Calculated properties

24R-SiC (R3m), silicon vacancy, site 3a at 0 0 0.71, in the growth that favours it most; r2SCAN with HSE06 band edges; formation energy ΔEf with the Fermi level at the center of the bandgap: 6.03 eV
Na2Ca3Si6O16 (P-1), sodium-on-calcium antisite defect, site 2i at 0.47 0.62 0.62, in the growth that favours it most; r2SCAN with HSE06 band edges (remark: further charges may be stable); formation energy ΔEf with the Fermi level at the center of the bandgap: 0.02 eV